Simulation summary

Compound, Space group, System, Method, Result
monoclinic ordered SiS₁.₅Se₀.₅, "Cm, monoclinic", -, rVV10, calculated largest energy gap near the Fermi level 2.096 eV; calculated occupied-unoccupied gap 2.096 eV
HfZr2TiN4, P-6m2, "(11-20) surface, 4.6 Å film", EV93, work function Φ 3.24 eV